Formula & Functional & Remark & Result \\
\hline
Pd$_7$Se$_2$(001)/TbTe(100) interface & r²SCAN+rVV10 & - & work of separation W$_{sep}$ 2.39 J/m^2; shortest film–substrate distance 2.60 Å; CPD 1.58 eV \\
Ta$_2$N(0001)/AlGaN$_2$(010) [wurtzite (10-10)] interface, fit 2 & r²SCAN+rVV10 & - & shortest film–substrate distance 1.99 Å; interfacial dipole 0.616 eV \\
AuNi/a-SiO$_2$ & r²SCAN with HSE06 band edges & a learned potential made the glass; doubtful & hole barrier height 4.58 eV \\
Cr$_2$AlC(0001)/cubic ZnS(110) interface, fit 3 & r²SCAN+rVV10 & - & shortest film–substrate distance 2.26 Å; interfacial dipole 0.385 eV \\